Calculated properties

According to r2SCAN meta-GGA, Zr2TaMoC4 (P2/m) has an atomic volume of 11.8 A^3/atom.
According to SevenNet-0 (machine-learned potential), Cd2Pt3Si (R-3m) has an atomic volume of 17.0 A^3/atom.